Simulation summary

An O atom (bonded to 1 In and 3 Zn; 3.88 Å from the defect) at interstitial H (charge -1; as H on metal; nearest metals Zn at 1.6 Å, In at 1.9 Å, Zn at 2.4 Å, Zn at 3.1 Å and Zn at 3.4 Å) in In-Zn-O in the amorphous phase (In:Zn at. ratio 1:3) was studied in LAK on r²SCAN geometries (remark: such values missed their lab check; a learned potential made the glass; usually not the lowest form at this charge), where its quadrupole coupling C_Q of ¹⁷O equals -2.44 MHz. Within LAK on r²SCAN geometries, an O atom (bonded to 1 In and 2 Ga; 2.84 Å from the defect) at an O vacancy (charge +2; the missing O was bonded to 1 In and 2 Ga; nearest metals In at 1.8 Å, Ga at 2.2 Å, Ga at 2.5 Å, In at 3.2 Å and Ga at 3.5 Å) in a-In–Ga–Zn–O with cation ratio In:Ga:Zn = 1:4:1 (remark: such values missed their lab check; a learned potential made the glass; includes a lasting rearrangement of the glass) is found to have a quadrupole coupling C_Q of ¹⁷O of 5.13 MHz.